Simulation summary

Compound & Space group & Method & ΔE_f [eV per atom] & observed \\
\hline
Mg3Be4Te7 & P3m1 & r2SCAN meta-GGA & -0.62 & - \\
KNaAc2N4H4 & Cm & r2SCAN meta-GGA & -0.74 & - \\
Zr4Li4O3 & No. 166 & r2SCAN meta-GGA & -1.56 & - \\
CdMg2H6 & No. 136 & HSEsol & -0.07 & - \\
AlGa2InAs4 & No. 121 & r²SCAN+rVV10 & -0.45 & - \\
Ti7Mg3NaSiO16 & No. 1 & r²SCAN+U & -3.05 & - \\
SmBa4SbS4 & No. 87 & r²SCAN+rVV10 & -2.17 & - \\
InCaTe2 & No. 123 & r²SCAN+rVV10 & -1.12 & - \\
wurtzite CdS & P63mc & r²SCAN+rVV10 & -0.79 & formation enthalpy -34 kcal/mol, or -0.737 eV/atom \\
GaCu2O4 & No. 141 & r2SCAN meta-GGA & -1.14 & - \\
zinc-blende CdTe & F-43m & r²SCANh & -0.62 & formation enthalpy -92 kJ/mol (298 K) \\
PbBaTeIF & No. 129 & optB86b-vdW & -1.94 & - \\
Zn4Mg11LiTe16 & No. 121 & r2SCAN meta-GGA & -0.88 & - \\
Sc2ZrO5 & Cmcm & r2SCAN meta-GGA & -3.79 & - \\
Ti2Fe3Sb2 & R3m & r2SCAN meta-GGA & -0.22 & - \\
MoCuO4 & No. 11 & r²SCAN+rVV10 & -1.65 & MoCuO4 (P-1): formation enthalpy -225 kcal/mol, or -1.63 eV/atom (298 K) \\